First-principles data

Q: What does r²SCAN+U give for monoclinic Rh15CoNi8O32 (Cm, no. 8) (remark: the magnetic order is undecided)?
A: The net magnetic moment μ is 0.0 μB/atom.

Q: What does r2SCAN give for Er3CuGa2Al3 (P-62m) (remark: 4f moments left out)?
A: The net magnetic moment μ is 0.0 μB/atom.

Q: What does r2SCAN give for the cubic InPt4Gd(100) surface (F-43m, no. 216)?
A: The workfunction is 3.6 eV.

Task: estimate the r²SCANh result for tetragonal Al16Ga15YAs32 (I-42m, no. 121).
Answer: net magnetic moment μ 0.0 μB/atom

Task: estimate the r²SCAN, against HSE06's band edges result for substitutional indium on the tin site (InSn) in orthorhombic SnZn2SiN4 (Pmn2_1, no. 31).
Answer: acceptor level above the VBM 0.48 eV and trap depth of the deepest defect level, relative to the nearest band edge 0.48 eV

Q: What does rev-vdW-DF2 give for the rhombohedral As3Se2(01-12) surface (R-3m, no. 166)?
A: The workfunction is 4.9 eV.

Task: estimate the derived from a search for surface states (r²SCAN+rVV10) result for tetragonal BeHgTe2 (I-42d, no. 122) (remark: may differ on a face or cut of like energy).
Answer: surface-to-bulk band gap ratio (semilocal DFT) 100 %

Q: What does r2SCAN give for interstitial Li in Mn3Fe2Ge3 (P63/mcm)?
A: The binding energy of a single interstitial Li atom is -1.18 eV, the voltage on addition of one Li atom is -1.18 V, the excess volume of the cell with one added Li atom over the pristine cell is 12.3 Å³ and the Li-induced change in net cell magnetic moment (one atom added) is -0.01 Bohr magnetons.

Q: What does r2SCAN give for hexagonal Cr7PdN16 (P-6m2, no. 187)?
A: The calculated band gap is 0.0 eV.

Q: What does r2SCAN give for monoclinic Zn2Y5 (C2/c, no. 15)?
A: The ρ_calc is 4.87 g cm⁻³, the decomposition energy ΔEd (compound minus competing phases) is 55 meV per atom, the cohesive energy is 3.55 eV/atom and the DOS at the Fermi level is 0.63 per eV per atom.

Q: What does r²SCAN+rVV10 give for orthorhombic CuSr2F6 (Cmce, no. 64) (remark: the magnetic order is undecided)?
A: The largest local moment is 0.76 Bohr magnetons, the net magnetization is 0.09 T and the magnetic energy difference ΔE = E_other − EFM (lowest-energy other order) is 0.0 meV per magnetic atom.

Task: estimate the r2SCAN result for the tetragonal B16As8P7N(211) surface (I-4, no. 82) (remark: may be polar).
Answer: surface energy per unit area 1.9 J m-2

Q: What does r2SCAN give for the orthorhombic La4GeTe3(201) surface (Cmmm, no. 65) (remark: on (201), next to Ge and La, at a higher saddle than the lowest, with the bond at 1.24 Å)?
A: The r²SCAN transition state energy for dissociative chemisorption of N2 is 0.691 eV.

Q: What does r2SCAN give for orthorhombic Ga2PtLa (Cmcm, no. 63)?
A: The ρ_calc is 9.52 g cm⁻³, the decomposition energy ΔEd (compound minus competing phases) is 56 meV per atom, the cohesive energy is 4.78 eV/atom and the DOS at the Fermi level is 0.38 per eV per atom.

Task: estimate the r2SCAN result for the (310) surface of Zr2Co2In (P4/mbm).
Answer: workfunction 4.0 eV

Task: estimate the r2SCAN result for cubic TiPbO3 (Pm-3m, no. 221).
Answer: energy of the lowest opposite-spin conduction state above the conduction band minimum 0.00 eV, vertical energy gap from the conduction band edge to the next band up 0.00 eV, minimum VB1–VB2 splitting over states near the VBM 1.03 eV, effective hole mass mh* along the direction of smallest mass 0.48 m0, mh* along the heaviest direction 0.48 m0 and energy separation between the VBM and the opposite-spin valence band edge 0.00 eV